First-principles data

Compound  Space group  System  Method  Result
Ti6GaPb  No. 187  +1% uniaxial strain along [11-20]  PBE  strain-induced change in total energy 0.258 meV atom⁻¹; σ (uniaxial, tension positive) 0.499 GPa
MgZrTiO5  No. 38  +3% shear strain between [100] and [010]  CHGNet 0.3.0 (machine-learned potential)  strain-induced change in total energy 1.987 meV atom⁻¹; shear stress τ 1.649 GPa
24R-SiC  -  +1.2% uniaxial strain along [1-100]  Tersoff (force field)  strain-induced change in total energy 2.074 meV atom⁻¹; σ (uniaxial, tension positive) 5.337 GPa
IrRhPt6  P-6m2  -1.2% biaxial strain in the (0001) plane  SevenNet-0 (machine-learned potential)  strain-induced change in total energy 4.806 meV atom⁻¹; direction-averaged in-plane stress σip (positive for tension) -4.317 GPa
TiN  No. 194  +2% uniaxial strain along [11-20]  GFN1-xTB (tight binding)  strain-induced change in total energy 4.168 meV atom⁻¹; σ (uniaxial, tension positive) 6.443 GPa
TiNbO4  No. 29  -2.4% biaxial strain in the (100) plane  MACE-MPA-0 (machine-learned potential)  strain-induced change in total energy 8.819 meV atom⁻¹; direction-averaged in-plane stress σip (positive for tension) -4.977 GPa
Li6SiWTe8  No. 111  +1.6% biaxial strain in the (001) plane  PET-MAD-S 1.6 (machine-learned potential)  strain-induced change in total energy 0.969 meV atom⁻¹; direction-averaged in-plane stress σip (positive for tension) 0.269 GPa
Zn2SSe  No. 156  +4.5% uniaxial strain along [11-20]  AM05  strain-induced change in total energy 10.24 meV atom⁻¹; σ (uniaxial, tension positive) 3.494 GPa
Pb2ZrTiO6  No. 25  +0.5% biaxial strain in the (010) plane  PBE  strain-induced change in total energy 0.212 meV atom⁻¹; direction-averaged in-plane stress σip (positive for tension) 0.668 GPa
GaScO3  No. 161  +1.6% uniaxial strain along [11-20]  PET-OMAD-S (machine-learned potential)  strain-induced change in total energy 1.777 meV atom⁻¹; σ (uniaxial, tension positive) 3.403 GPa
HfSnTe2Se2  No. 5  +1.5% uniaxial strain along [100]  PW91  strain-induced change in total energy 0.145 meV atom⁻¹; σ (uniaxial, tension positive) 0.134 GPa
Cd2ZnS2Se  No. 44  +1% uniaxial strain along [100]  Stillinger-Weber (force field)  strain-induced change in total energy 0.759 meV atom⁻¹; σ (uniaxial, tension positive) 1.008 GPa